DFT results

According to HSEsol, the (11-20) surface plane of anti-CdCl2-type cesium oxide (4.1 Å film) has a valence band maximum below the vacuum level of 2.59 eV.
At the DFT (r2SCAN) level, the (110) surface plane of chalcopyrite cadmium tin arsenide (4.3 Å film) shows a valence band maximum below the vacuum level of 5.49 eV.
At the hybrid DFT (HSE06) level, the (100) surface of Pb6S3SeTe2 (space group C2/m) (6.6 Å film) (remark: doubtful: the step to a band edge, which was taken from another method's bands, may not hold here) shows a valence band maximum below the vacuum level of 4.71 eV.
In the lab, NaI (Fm-3m) shows an ionisation energy of 7.3 eV (photoemission threshold). At the vdW-DF-cx level, the (110) surface plane of B1 sodium iodide (6.8 Å film) shows a valence band maximum below the vacuum level of 5.47 eV.
At the HSE06@PBE level, a two-dimensional crystal of NbReS4 shows a valence band maximum below the vacuum level of 6.01 eV.
At the DFT (PBE) level, the (010) surface plane of CoAuC2Se2 (space group Pc) (5.6 Å film) shows a valence band maximum below the vacuum level of 4.56 eV.
At the r2SCAN+rVV10 level, the (010) surface plane of NiNbO4 (space group P2/c) (10.9 Å film) shows a valence band maximum below the vacuum level of 7.96 eV.
At the DFT (r2SCAN) level, a two-dimensional crystal of GeSn2S3Se3 (space group Cm) (2 layers) (remark: doubtful) shows a valence band maximum below the vacuum level of 6.00 eV.
At the DFT (PBEsol) level, the (110) surface of chalcopyrite CuGaSe2 (space group I-42d) (5.9 Å film) shows a valence band maximum below the vacuum level of 5.33 eV.
At the DFT (PBEsol) level, the (11-20) surface of CuPt-ordered In2PAs (space group R3m) (6.3 Å film) shows a valence band maximum below the vacuum level of 5.06 eV.
According to DFT (PBE), the (010) surface plane of tantalum pentoxide (Ta2O5) (space group Pmmn) (6.5 Å film) has a valence band maximum below the vacuum level of 5.32 eV.
At the r2SCAN+D3(BJ) level, a two-dimensional crystal of indium monosulfide (InS) (space group P63/mmc) (3 layers) shows a valence band maximum below the vacuum level of 6.24 eV.
At the HSEsol level, the (100) surface plane of ordered Hf0.5Ti0.5O2 (space group I-4m2) (3.9 Å film) shows a valence band maximum below the vacuum level of 8.34 eV.
At the DFT (r2SCAN) level, the (11-20) surface plane of ordered Mg0.4Zn0.6S (space group R3m) (7.7 Å film) shows a valence band maximum below the vacuum level of 6.45 eV.
At the DFT (PBEsol) level, the (11-20) surface of Ga2PAs (space group P3m1) (4.0 Å film) shows a valence band maximum below the vacuum level of 5.66 eV.
According to DFT-LDA, a two-dimensional crystal of ordered In0.5Ga0.5Se (space group P-3m1) (2 layers) has a valence band maximum below the vacuum level of 5.71 eV.
According to DFT (r2SCAN), the (001) surface of CaI2 (space group Pnnm) (13.7 Å film) has a valence band maximum below the vacuum level of 6.39 eV.
According to DFT (PBE), the (010) surface of Sn2Ge4Se3Te3 (space group Cm) (18.8 Å film) has a valence band maximum below the vacuum level of 4.39 eV.
At the HSE06@PBE level, the (001) surface of RbF (space group Fm-3m) (13.7 Å film) shows a valence band maximum below the vacuum level of 7.44 eV.
According to HSE06@PBE, the (001) surface plane of baddeleyite-type hafnium oxide (7.9 Å film) has a valence band maximum below the vacuum level of 8.44 eV.
At the optB88-vdW level, a two-dimensional crystal of GST124 (GeSb2Te4) (space group R3m) (1 layer) (remark: doubtful) shows a valence band maximum below the vacuum level of 5.33 eV.
According to DFT (PBEsol), the (001) surface of Ge2Si3 (space group C2/m) (5.3 Å film, hydrogen-capped) has a valence band maximum below the vacuum level of 5.23 eV.
At the RPBE level, the (11-20) surface plane of α-germanium telluride (12.5 Å film) shows a valence band maximum below the vacuum level of 4.34 eV.
At the RPBE level, the (100) surface plane of ordered Ga0.8Al0.2P (space group I-4m2) (3.9 Å film) shows a valence band maximum below the vacuum level of 5.47 eV.